{"compound": "FeAl3Si2", "space_group": "No. 108", "system": "cobalt at the iron position, site fraction 1/4", "method": "HSE06 hybrid DFT", "electronic density of states near the Fermi level (within about 0.4 eV) [states/eV per atom]": 0.178}
{"compound": "Co3AgCu3", "space_group": "No. 107", "method": "OFR2", "electronic density of states near the Fermi level (within about 0.4 eV) [states/eV per atom]": 0.682, "spin polarization near the Fermi level [%]": -56.65, "largest local magnetic moment (spin contribution) [Bohr magnetons]": 1.758}